Crystal, System, Functional, Remark, Result
junction between Sr0.5Pb0.5Sn0.5Ti0.5O3 and PbTiO3 on a (001) PbTiO3 substrate, -, a dielectric-dependent hybrid + SOC, -, barrier height for holes going from Sr0.5Pb0.5Sn0.5Ti0.5O3 to PbTiO3 -0.289 eV; computed energy gap of Sr0.5Pb0.5Sn0.5Ti0.5O3 3.807 eV; computed energy gap of PbTiO3 2.467 eV
hexagonal MoSe2(0001) covered by tetragonal BaMoO4(001), -, r²SCAN+rVV10 with HSE06 band edges, -, barrier height for holes going from BaMoO4 to MoSe2 -2.66 eV; barrier height for electrons going from MoSe2 to BaMoO4 1.47 eV
P63/mmc AuSn(10-10) on Fm-3m YP(100), -, r²SCAN+rVV10, -, interfacial work of separation 0.95 J/m²; minimum distance across the interface d_min 2.49 angstrom; contact potential difference V_CPD 0.38 eV
monoclinic Lu2WO6(001) covered by cubic Si(110), -, r²SCAN+rVV10 with HSE06 band edges, -, barrier height for holes going from Si to Lu2WO6 3.77 eV; barrier height for electrons going from Lu2WO6 to Si 0.14 eV
BiAlO3/La0.5Bi0.5Al0.25Ga0.75O3 on La0.5Bi0.5Al0.25Ga0.75O3(001), -, a dielectric-dependent hybrid + SOC, this method failed a lab check: barrier for electrons, barrier height for electrons going from BiAlO3 to La0.5Bi0.5Al0.25Ga0.75O3 0.875 eV
tetragonal TiAlN2(001) [rock salt (100)]/cubic ZnS(110) junction, -, r²SCAN+rVV10, this method failed a lab check: work of separation, interfacial work of separation 0.91 J/m²
Ag(001) on YF3(111) (β-YF3 structure), -, r²SCAN+rVV10, -, interface distance d_int 2.08 angstrom
Pm-3m Ca3SnO(110) on P-4m2 HgCdTe2(100) [zincblende (110)], -, r²SCAN+rVV10, -, interfacial work of separation 1.54 J/m²; minimum distance across the interface d_min 2.72 angstrom; interface dipole Δ -2.13 eV
bilayer with HfNI on top of PtSTe, -, r²SCAN+rVV10 with HSE06 band edges, this method failed a lab check: barrier for holes, barrier height for holes going from PtSTe to HfNI 0.304 eV
cubic MnS(100) covered by antifluorite K2S(111), -, r²SCAN+rVV10 with HSE06 band edges, -, barrier height for holes going from K2S to MnS 1.22 eV; barrier height for electrons going from MnS to K2S 1.76 eV
bilayer with CdPSe3 on top of In2Se3-tet, -, r²SCAN+rVV10 with HSE06 band edges, this method failed a lab check: barrier for holes, barrier height for holes going from In2Se3-tet to CdPSe3 0.733 eV
Mn3W/amorphous Al2O3 interface, -, r²SCAN, a learned potential made the glass, vacuum work function of the separated metal slab 4.162 eV; unrelaxed work of separation 2.464 J/m²
P-3m1 La2O3(0001) on Im-3m W(111), -, r²SCAN+rVV10, this method missed its lab check, out-of-plane static dielectric constant of the film 25.2
N-doped Ti5Si3(0001)/Si(111) interface (N on Si site), 1.95×10¹⁴ atoms/cm², r²SCAN, another sort of site lies lower; the contact is strongly strained; the reference site may not be converged; a lone dopant may differ; an idealized interface; this method failed its lab check, segregation energy relative to bulk silicon -4.18 eV; segregation energy from bulk Ti5Si3 -3.82 eV; impurity energy in bulk Ti5Si3 relative to bulk silicon -0.36 eV
ScPd2Ga–diamond(100) interface, -, r²SCAN, -, interfacial energy σ 4.29 J/m²
TaIr–6H-SiC(000-1) interface, -, r²SCAN with HSE06 band edges, this method failed its lab check, n-type barrier height 0.74 eV; p-type barrier height 2.17 eV
Sr on F-terminated diamond(110), -, r²SCAN, -, interfacial energy σ -6.19 J/m²
LiAlP2S6 bilayer, -, r²SCAN+rVV10, this method failed a lab check: work of separation, work of adhesion 0.215 J/m²
Ge in place of Si at the interface of TiSi(101) on Si(001), 1.69×10¹⁴ per cm², r²SCAN, an idealized interface; this method failed its lab check, "dopant energy on the Si sublattice deep inside TiSi, relative to the primary interface site 0.38 eV"
largely disordered CrSr on amorphous ZrO2 with 2 O/nm² between them, -, r²SCAN with HSE06 band edges, a learned potential made the glass; doubtful, p-type barrier height 4.416 eV
PtSi–GaAs(110) interface, -, r²SCAN, -, interfacial energy σ 0.82 J/m²
RhO2 on 3C-SiC(110), -, r²SCAN with HSE06 band edges, this method failed its lab check, n-type barrier height 0.87 eV; p-type barrier height 1.35 eV
fcc Pt(100)/tetragonal Ca4As2O(001) junction, -, r²SCAN+rVV10, -, minimum distance across the interface d_min 2.52 angstrom; interface dipole Δ 3.21 eV
GaN–amorphous Ba0.5Zn0.5O0.73N0.18 interface, -, r²SCAN, a learned potential made the glass, density of the insulating layer 5.147 g/cm³; optical dielectric constant of the insulator 3.991